{"formula": "La4Pt6O19", "sg": "P-3m1", "xc": "r2SCAN", "E_form [eV/atom]": -1.62}